Task: estimate the transition-state theory on rev-vdW-DF2//r²SCAN+rVV10 result for the reaction O-H* + Hf(MeCp)2Me2 → O-Hf(MeCp)2Me* + CH4 (Hf(MeCp)2Me2 = dimethylbis(methylcyclopentadienyl)hafnium) at a full inhibitor layer of acetylacetone (enol) (bound by Hacac + OH* → C5H7O2* + H2O; 3.3 per nm²), less one molecule per cell, on amorphous HfO₂ surface with an OH density of 6.7 nm⁻² (1.19 nm² cell, gas at 10 Pa) (remark: not checked against measurements; a surface atom is drawn up, over an unknown barrier; an unconfirmed saddle; one patch of a glass that a learned potential made; with estimated vibrations).
Answer: Arrhenius activation energy of the surface reaction starting from the adsorbed state at 250 °C 1.71 eV, lg(k/s⁻¹) for the reaction starting from the adsorbed state, 250 °C -5.2, common logarithm of the rate coefficient for the reverse process (per second) at 250 °C -10.3 and log10 of the reaction probability per surface collision at 250 °C -18.5